| Crystal | Symmetry | Case | Theory | Remark | Result |
|---|---|---|---|---|---|
| cleavage of the Si-N bond in Si(OH)3-NHSiH3 (a Si3N4 model cluster) by aqueous F⁻ | - | 1 further explicit water, etchant at 1 mol/L, associative path | DLPNO-CCSD(T)/CBS//B3LYP-D4 plus ωB97M-V/SMD solvation | this method missed its lab check; with so few waters the separated reactants lie too high, so the etchant seems too reactive; ωB97M-V's Si-N barriers are far below those from measured etch rates | Gibbs free energy of activation ΔG‡ at 25 °C for the greatest climb from the reactants or any previously reached minimum 49.4 kJ mol⁻¹; log10 of the Eyring rate constant per bond (s⁻¹) at 25 °C and 1 M etchant 4.1 |
| Al(CH3)3F* + TaF4* -> Al(CH3)2F* + Ta(CH3)F4* on Al-terminated Al3Ta (110) | - | - | harmonic transition-state theory on RPBE//rev-vdW-DF2 | the saddle is only one stage's, and another may be higher; DFT didn't follow the whole path | log10 k_fwd (s⁻¹ per site, unit coverages) at 200 °C 4.3; log10 k_fwd (s⁻¹ per site, unit coverages) at 300 °C 5.6; log10 k_fwd (s⁻¹ per site, unit coverages) at 400 °C 6.5; log10 k_b (s⁻¹ per site, unit coverages) at 300 °C 8.0 |
| alpha-cristobalite SiO2 (101) surface, single silanol coverage 4.9 /nm² | - | reaction O-H* + SiMe3(NC4H8) → O-SiMe3* + pyrrolidine (first ligand exchange), A = 1.63 nm² per surface cell | RPBE//r²SCAN+rVV10 | not checked against measurements; includes a rearrangement after desorption; the by-product is still bonded | desorption energy E_des (gaseous product) -1.38 eV |
| clean (110) surface of tungsten | - | reaction HfCp(NMe2)3 → Hf(C5H5)(NMe2)2* + NMe2* (HfCp(NMe2)3 = (cyclopentadienyl)tris(dimethylamido)hafnium) at a full inhibitor layer of butanethiol (bound by BuSH → C4H9* + S* + ½ H2; 2.7 per nm²), at a gas pressure of 10 Pa, in a 1.48 nm² simulation cell | transition-state theory on optB88-vdW//r²SCAN+rVV10 | not checked against measurements; an unconfirmed saddle; the inhibitors move aside, over an unknown barrier; the product can fall back, so it assumes a further step that takes 1 s; with estimated vibrations | log₁₀ of the net reaction rate per surface site (s⁻¹) at 150 °C, side reactions ignored -21.1; log₁₀ of the net reaction rate per surface site (s⁻¹) at 250 °C, side reactions ignored -20.9; log₁₀ of the net reaction rate per surface site (s⁻¹) at 350 °C, side reactions ignored -20.7 |
| the reaction Ru(chd)(CO)2* → Ru(chd)(CO)* + CO* on Ru(10-15) | - | chd: 1,3-cyclohexadiene | r²SCAN+rVV10//rev-vdW-DF2 | this method puts whole depositions too far uphill | reaction energy at infinite separation of the adsorbed species -0.28 eV |
| InGaZnO4 with an amorphous structure | - | O atom (neighbours Ga at 1.79 Å (which has 4 O), Ga at 1.79 Å (4 O); 2.96 Å from the defect) at an O vacancy holding one H (charge +1; as H on metal; the missing O was bonded to 1 Ga and 2 Zn; nearest metals Zn at 1.9 Å, Zn at 2.1 Å, Ga at 2.1 Å, Zn at 2.8 Å and In at 3.3 Å) | LAK on r²SCAN geometries | such values missed their lab check; a learned potential made the glass; includes a lasting rearrangement of the glass; the sign means little, as η is near 1 | ¹⁷O C_Q -4.04 MHz; EFG tensor asymmetry 0.96 |
| bare rutile TiO2(110) | - | reaction Ti(CF3COO)* + CF3COOH(g) → Ti(CF3COO)2* + H* (on O) at a top Ti atom (originally bonded to 5 O), 1.15 nm² cell | rev-vdW-DF2//r²SCAN+rVV10 | not checked against measurements; a state may be metastable; sensitive to the slab's thickness | ΔE_rxn for the ligand-uptake step -0.80 eV |
| WSi2 | I4/mmm | free-standing 1.82 nm thick (110) film, 8 atomic layers, 300 K, current along [1-1-1] | RPBE on rescaled r²SCAN geometries | not checked against measurements | Sharvin conductance per unit width with E_F shifted by -0.2 eV 10.1 G₀/nm; Sharvin conductance per unit width with E_F shifted by -0.1 eV 9.23 G₀/nm; Sharvin conductance per unit width with E_F shifted by +0.1 eV 7.84 G₀/nm; Sharvin conductance per unit width with E_F shifted by +0.2 eV 6.94 G₀/nm |